Calculations on the reactant complex of the gas-phase insertion Mo((CH3)3CN)2Cl2 + SiCl2 → Mo((CH3)3CN)2(SiCl3)Cl (multiplicity = 1) with PBE0-D3(BJ)//ωB97X-D3(BJ) (remark: not checked against measurements) yield a relative enthalpy ΔH at 298 K (isolated reactants taken as zero) of -50.2 kJ/mol.